Simulation summary

Task: estimate the scalar-relativistic Hartree-Fock result for an isolated pair of neutral Cl and Ga atoms (lowest electronic state found, relative to the separate atoms) (remark: not checked against measurements).
Answer: interaction energy (0.5 Å apart) 1033.7 eV, interaction energy (0.6 Å apart) 564.7 eV, interaction energy (0.7 Å apart) 318.5 eV, interaction energy (0.8 Å apart) 191.9 eV, interaction energy (0.9 Å apart) 122.3 eV and interaction energy (1 Å apart) 80.41 eV

Task: estimate the LAK on r²SCAN geometries result for ZnO (P63mc) with Mg on 1.39% of the Zn sites (5.9×10²⁰ cm⁻³) (periodic array of neutral dopants, at the undoped r2SCAN lattice, no spin-orbit coupling) (remark: not checked against measurements).
Answer: calculated band gap of the undoped host 1.463 eV and calculated gap between the doped cell's filled and empty bands (at the sampled k-points) 1.494 eV

Task: estimate the harmonic transition-state theory on r²SCAN+rVV10//rev-vdW-DF2 result for cyclo[C(CHC)CH(O)CHCHCHCH]* + O* → cyclo[C(CHC)CH(O)CHCCHCH]* + OH* on Ru(10$\bar{1}$1) (remark: the same calculation in rev-vdW-DF2 missed its lab check on barriers).
Answer: log10 of the forward rate constant in s⁻¹ (200 °C, per site at unit coverages) -1.6, log10 of the forward rate constant in s⁻¹ (300 °C, per site at unit coverages) 1.0, log10 of the forward rate constant in s⁻¹ (400 °C, per site at unit coverages) 2.8 and log10 of the backward rate constant in s⁻¹ (300 °C, per site at unit coverages) 5.2

Q: What does r2SCAN give for an O atom (bonded to 3 In and 1 Zn; 3.63 Å from the defect) at interstitial H (charge +1; as a hydroxyl; nearest metals Zn at 2.5 Å, In at 2.6 Å, In at 2.6 Å, In at 2.7 Å and Ga at 2.9 Å) in amorphous InGaZnO4 of low density (5.53 g/cm³) (remark: such values missed their lab check; a learned potential made the glass)?
A: The quadrupole coupling C_Q of ¹⁷O is -2.91 MHz and the field-gradient asymmetry η is 0.52.

Q: What does r²SCAN+rVV10 with HSE06 band edges give for Te-site H in cubic zinc telluride (ZnTe) in F$\bar{4}$3m (remark: spin-orbit coupling matters here, and is left out; this method missed its lab check)?
A: The transition level above valence band (+1/-1) is 1.30 eV, the transition level below conduction band (+1/-1) is 1.02 eV, the transition level above valence band (-1/-2) is 1.75 eV and the transition level below conduction band (-1/-2) is 0.58 eV.

Task: estimate the PBEsol on HSE06 geometries result for a defect pair of a H interstitial and Si-site C in zinc blende Si$_{0.5}$Ge$_{0.5}$ in F$\bar{4}$3m (an ordered alloy, charge 0, spin 1/2, about C3v symmetry, nucleus: Ge with 1 H at 2.16 Å and 3 Si at 2.35 Å, with the most spin) (remark: the isotropic part lacks core polarization).
Answer: isotropic ⁷³Ge hyperfine coupling a -22.0 MHz and axial ⁷³Ge hyperfine coupling b (A∥ = a + 2b) -20.1 MHz

Q: What does ωB97M-V/SMD//B3LYP-D4 with no outer waters give for the aqueous conversion of [Hf(SO4)2(H2O)4] (dodecahedral, singlet, ligand bound by 4 sulfuryl O) to [Hf(SO4)2(H2O)6] (square antiprismatic, singlet, ligand bound by 2 sulfuryl O) (balanced by liquid water; ligand, in any protonation state: sulfate) (remark: not checked against measurements)?
A: The standard Gibbs energy change at 25 °C is 24.3 kJ/mol.

Q: What does vdW-DF2 give for adsorbed NH$_{3}$ on clean ZrN(100) (molecularly adsorbed at 0.73 per nm²) (remark: the program warned about an electronic state)?
A: The shortest bond from adsorbate N to surface Zr is 2.50 Å.

As measured, Pt2Si (I4/mmm) has a work function of 5.6 eV.
Q: What does RPBE//rev-vdW-DF2 give for the (100) surface of Pt2Si in I4/mmm (axes: 4.0 × 4.0 × 6.0 Å) (remark: not checked against measurements)?
A: The work function is 5.0 eV.

Task: estimate the ωB97M-V/SMD//B3LYP-D4 result for the aqueous cleavage of the Si-O bond of Si(OH)-O at a corner of the prism Si6O9, on the edge between its two triangles, whose other corners bear H (a cluster model of SiO2) by H3PO4 (3 additional explicit waters, etchant concentration 1 mol/L, associative mechanism, alternative to the lowest-energy path located) (remark: this method missed its lab check).
Answer: Gibbs energy barrier at 25 °C (largest rise from the reactants or any minimum reached first) 89.2 kJ/mol

Task: estimate the r2SCAN result for a defect pair of an O monovacancy and Zr-site Ga in m-zirconia (net charge +1, at the O lattice position having 3 Zr atoms 2.05 to 2.16 Å away).
Answer: Bader charge of O (one atom 3.0 Å from the defect's centre) -1.33 e, Bader charge of O (mean over 2 atoms 3.1 Å from the defect's centre) -1.33 e, Bader charge of O (one atom 3.2 Å from the defect's centre) -1.37 e, Bader charge of O (mean over 2 atoms 3.6 Å from the defect's centre) -1.33 e, Bader charge of Zr (one atom 3.7 Å from the defect's centre) 2.67 e and Bader charge of O (one atom 3.8 Å from the defect's centre) -1.37 e

Q: What does optB88-vdW//rev-vdW-DF2 give for dissociation of adsorbed AlBrI$_{2}$ into adsorbed AlI$_{2}$ and an adsorbed Br atom on Al-terminated γ-TiAl(110) (remark: the same calculation in rev-vdW-DF2 missed its lab check)?
A: The activation barrier from the adsorbed reactant is 0.07 eV and the energy of the transition state relative to the gas-phase reactant is -2.16 eV.

Q: What does rev-vdW-DF2 give for surface-bound Mo(CH$_{3}$C(CH$_{2}$)(CH$_{3}$)N) on molybdenum (111)?
A: The C-N bond length within the adsorbate is 1.49 Å.

Q: What does PBE0-D3(BJ)//ωB97X-D3(BJ) give for the gas-phase dipolar dissociation e⁻ + SeH → Se⁺ + H⁻ + e⁻ (remark: not checked against measurements)?
A: The thermochemical threshold energy at 0 K is 12.32 eV.

Q: What does HSE06 give for L12 Ni$_{3}$Ge in Pm$\bar{3}$m (relaxed using the r2SCAN functional)?
A: The mean Fermi velocity is 2.30 ×10⁵ m/s.

Q: What does r²SCAN + Boltzmann transport with a constant mean free path give for cubic SnPdMgLi in F$\bar{4}$3m (relaxed using the r2SCAN functional) (remark: this method missed its lab check)?
A: The ordinary weak-field Hall coefficient at 295 K (negative if electron-like) is 2.54 ×10⁻¹⁰ m³/C.

Q: What does r²SCAN+rVV10 give for silver cluster containing 6 atoms, supported on titanium(0001) (unreacted with the surface) (remark: this method missed its lab check; a larger cell may hold a lower, longer shape; the slab's magnetism may be an artefact)?
A: The energy of the heaped or upright form less the flat-lying form is 1.00 eV.

Q: What does PBEsol ΔSCF on HSE06 geometries give for a P atom (bonded to 4 In at 2.55 to 2.56 Å; 8.0 Å into the InP from the interface) in a stack of Al$_{2}$O$_{3}$ on the In-terminated (001) face of InP (remark: atoms' shifts narrowly missed their lab check; one small model of the interface)?
A: The core-level P 2p binding-energy shift (relative to the mean line inside the InP) is 0.02 eV, the initial-state part of the P 2p shift (relative to the mean line inside the InP) is 0.02 eV and the final-state (screening) part of the P 2p shift (relative to the mean line inside the InP) is 0.00 eV.

Q: What does B3LYP-D4/C-PCM with no outer waters give for aqueous [CeF4(H2O)4] (dodecahedral, singlet)?
A: The shortest bond length from Ce to F is 2.135 Å, the longest bond length from Ce to F is 2.140 Å, the shortest bond length from Ce to water is 2.613 Å and the longest bond length from Ce to water is 2.635 Å.

Task: estimate the DD-PBE0 result for F on O's site in amorphous In-Ga oxide (In:Ga = 1:1) (mean over sites, Fermi level at the conduction band minimum, against ½F2 and ½O2) (remark: a learned potential made the glass; not checked against measurements; some sites trap no further electrons; some of its traps are shallow in r2SCAN, and may ionise in a larger cell).
Answer: formation energy (charge -1) 0.49 eV

Task: estimate the r²SCAN+rVV10 result for vacancy-compensated Al-doped Pca2₁ Hf$_{0.5}$Zr$_{0.5}$O$_{2}$, Al on 6.25% of cation sites and vacancies on 1.56% of O sites ((001) film, -2% biaxial strain, one Hf$_{15}$Zr$_{15}$Al$_{2}$O$_{63}$ SQS) (remark: not checked against measurements).
Answer: mean static permittivity (at fixed strain) 23.3, static permittivity normal to the film (at fixed strain) 27.7, mean optical permittivity 4.81, static permittivity along the long axis a (at fixed strain) 19.4, static permittivity along b (at fixed strain) 22.7 and static permittivity along the polar axis c (at fixed strain) 27.7

Task: estimate the LDA on r²SCAN+rVV10 geometries result for an unsupported w-AlN(10$\bar{1}$0) film (P6_3mc, 6 cation layers) (1 adsorbed NH$_{3}$ per face in a 2×1 cell (31 Å²)) (remark: not checked against measurements).
Answer: surface energy (mean of both faces, relative to the crystal and free NH3 at 0 K) 1.0 J/m2, energy relative to the bulk wurtzite (P63mc) phase and free NH3 at 0 K 166.7 meV per cation and energy change from the bare film (per NH3 taken up, negative if favorable) -2.741 eV

Task: estimate the r²SCAN+rVV10 on rescaled rev-vdW-DF2 geometries result for Hf in place of one Al atom in the top plane of the Al/Sc-terminated Al3Sc(111) surface (remark: the same calculation in rev-vdW-DF2 missed its lab check on pure metals).
Answer: substitution energy (Hf taken from solid Hf, Al returned to solid Al) 1.15 eV and segregation energy (from the like site 4.9 Å deep, negative if this site is favored) -0.13 eV

Q: What does ωB97M-V/SMD//B3LYP-D4 give for Ge-H oxidation of GeH(GeH$_{3}$)$_{2}$-H (Ge cluster model) by Cl$_{2}$(aq) (3 further explicit waters, etchant at 1 mol/L) (remark: this method missed its lab check)?
A: The Gibbs energy of the reactant complex relative to the separated reactants (25 °C) is 35.4 kJ/mol and the Gibbs energy of the product complex relative to the separated reactants (25 °C) is -277.0 kJ/mol.

Task: estimate the r²SCAN+rVV10 result for Cu_3/Si(100)-(2×1) with each dimer capped by one NH$_{2}$ and one H, all NH$_{2}$ groups lying along one side of the row (unreacted with the surface) (remark: this method missed its lab check; may include a change of the surface itself; an atom lies within the surface; rests on an intact structure that is metastable against reacting with the surface; the flat form may be barely stable, or a saddle).
Answer: energy of the heaped or upright form less the flat-lying form 0.16 eV

Q: What does ωB97M-V//ωB97X-D3(BJ) give for gaseous RhCp⁻ (quartet, anion of: (cyclopentadienyl)rhodium) (remark: the doublet is spin-contaminated, so the true gap may differ much)?
A: The electronic energy of the doublet relative to the quartet is 0.25 eV.

Task: estimate the r²SCAN+rVV10 result for a pseudomorphic Al film on Ag(100) (remark: this method missed its lab check on wetting).
Answer: energy per atom to add monolayer 1 from the unstrained bulk metal (negative if it wets) 0.13 eV, energy per atom to add monolayer 2 from the unstrained bulk metal -0.17 eV, energy per atom to add monolayer 3 from the unstrained bulk metal 0.06 eV, change in surface energy from the first monolayer, against the bulk metal 0.24 J/m², binding energy per atom of the first monolayer against free atoms (positive if bound) 3.61 eV and energy per atom to bury the first monolayer under the substrate's top layer -0.28 eV

Q: What does HSE06 on r²SCAN geometries give for a Zn atom (neighbours O at 1.93, 2.10 and 2.11 Å; H at 1.58 Å; nearest metal Ga at 2.84 Å; 1.58 Å from the defect) at an O vacancy holding one H (charge 0; as H on metal; the missing O was bonded to 1 Ga and 2 Zn; nearest metals Zn at 1.5 Å, Zn at 2.1 Å, Ga at 2.7 Å, Ga at 3.0 Å and Ga at 3.4 Å) in amorphous Ga-Zn oxide (Ga:Zn = 1:1) (remark: not checked against measurements; a learned potential made the glass; the isotropic part lacks core polarization; this form is never the stable one in HSE06)?
A: The isotropic ⁶⁷Zn hyperfine coupling is 5.3 MHz, the principal ⁶⁷Zn hyperfine value (smallest in size) is 5.1 MHz, the principal ⁶⁷Zn hyperfine value (middle in size) is 5.1 MHz and the principal ⁶⁷Zn hyperfine value (largest in size) is 5.7 MHz.

Task: estimate the ωB97X-D3(BJ) result for gaseous Mo(acac)2 (name: bis(acetylacetonato)molybdenum).
Answer: Mo-O distance (center to ligand) 2.090 Å, smallest O-Mo-O angle 87 degrees and largest O-Mo-O angle 180 degrees

Q: What does HSE06 give for Hf-site Co in monoclinic hafnium oxide in P2$_{1}$/c (charge 0, spin 5/2, about C1 symmetry, nucleus: Hf with 7 O at 2.04 to 2.24 Å, 3.78 Å from the atom with the most spin) (remark: hardly checked against measurements for such a metal; a lower, rearranged state exists; the isotropic part lacks core polarization)?
A: The principal ¹⁷⁷Hf hyperfine value (smallest in size) is 4.19 MHz, the principal ¹⁷⁷Hf hyperfine value (middle in size) is 4.27 MHz and the principal ¹⁷⁷Hf hyperfine value (largest in size) is 5.73 MHz.

Q: What does CCSD(T)//ωB97X-D3(BJ) give for fragmentation of a free BeF molecule into atomic beryllium and the F⁻ anion upon electron capture (remark: not checked against measurements)?
A: The thermochemical threshold energy at 0 K is 2.44 eV.

Q: What does r²SCAN+rVV10 give for tetragonal (P42/nmc) ZrO2 with Ni on 3.12% of the cation sites and compensating vacancies on 1.56% of the O sites (stress-free, one quasi-random Zr31NiO63 cell) (remark: this method missed its lab check)?
A: The energy relative to the polar Pca21 phase is 16.8 meV per formula unit.